Simulation summary

hcp Tc [P63/mmc] was studied in optB86b-vdW, where its C33 equals 571 GPa, its C44 equals 132 GPa and its C66 equals 136 GPa.